## GaAlPdRu [Pmmm, No. 47]
r²SCAN results
electrical resistivity at 300 K: 7.2 uOhm cm